First-principles data

[r²SCAN+rVV10] single Cu adatom at a B-type step on Cu(111) with 50% Ti in the edge row, at every other site (remark: this method missed its lab check on metal adatoms; the slab's magnetism may be an artefact; the added element's arrangement is assumed): E_ad at the lower side of the step edge (isolated-atom reference, negative = stable) = -3.929 eV
[r²SCAN+rVV10] single Ir adatom at a B-type step on Ir(111) with 50% In in the edge row, at every other site (remark: this method missed its lab check on metal adatoms; the adatom is metastable, as it's lower once it enters or rearranges the surface; the program warned about an electronic state; the added element's arrangement is assumed): E_ad at the lower side of the step edge (isolated-atom reference, negative = stable) = -6.483 eV